Computed values

## Ti2TaMo3 (space group #65)
hybrid DFT (HSE06) results
mean density of states in a window of roughly ±0.2 eV centred on E_F: 1.194 states/eV per atom

## SrSi (space group R-3m)
DFT-PBEsol results
mean density of states in a window of roughly ±0.2 eV centred on E_F: 0.637 states/eV per atom
Fermi velocity averaged over the Fermi surface: 4.961 10⁵ m/s
unscreened plasma energy averaged over polarisation directions: 4.362 eV
basal-plane Drude plasma energy ħω_p: 5.199 eV
direction-averaged ρλ: 15.61 10⁻¹⁶ Ω m²
basal-plane resistivity scaling figure of merit (ρ_0λ): 11.15 10⁻¹⁶ Ω m²

## PtRh3 (space group Cmmm)
HSEsol results
mean density of states in a window of roughly ±0.2 eV centred on E_F: 0.929 states/eV per atom
Fermi velocity averaged over the Fermi surface: 6.097 10⁵ m/s

## CuGeAsTe (space group R3m), on the lattice of CuSiAsTe
HSE12+SOC results
mean density of states in a window of roughly ±0.2 eV centred on E_F: 0.128 states/eV per atom

## TiCuAl4 (space group #156)
hybrid DFT (HSE06) results
mean density of states in a window of roughly ±0.2 eV centred on E_F: 0.510 states/eV per atom

## CoPdAgIn (space group #47)
WC results
mean density of states in a window of roughly ±0.2 eV centred on E_F: 0.922 states/eV per atom
Fermi velocity averaged over the Fermi surface: 1.984 10⁵ m/s
spin polarisation of the electronic states near the Fermi level: -67.83 %
maximum site-projected spin moment: 1.464 Bohr magnetons

## β-Ti3Au (space group Pm-3n)
N12 results
mean density of states in a window of roughly ±0.2 eV centred on E_F: 1.029 states/eV per atom

## TiAlO3 (space group #148), (0001)-plane biaxial strain: +0.5%
GAM results
mean density of states in a window of roughly ±0.2 eV centred on E_F: 0.435 states/eV per atom
spin polarisation of the electronic states near the Fermi level: 100 %
maximum site-projected spin moment: 0.889 Bohr magnetons

## AgV2Ga4 (space group #139)
DFT-PBEsol results
mean density of states in a window of roughly ±0.2 eV centred on E_F: 0.610 states/eV per atom

## LaPtIn3 (space group #107)
optB88-vdW results
mean density of states in a window of roughly ±0.2 eV centred on E_F: 0.481 states/eV per atom

## V2GaC (space group #194), +1.2% uniaxial deformation along [11-20]
r2SCAN+SOC results
mean density of states in a window of roughly ±0.2 eV centred on E_F: 0.564 states/eV per atom
energy relative to the unstrained structure: 1.520 meV per atom
uniaxial normal stress (compression negative): 3.469 GPa

## CaScSe2 (space group #123)
SCAN+rVV10 results
mean density of states in a window of roughly ±0.2 eV centred on E_F: 0.416 states/eV per atom
Fermi velocity averaged over the Fermi surface: 5.646 10⁵ m/s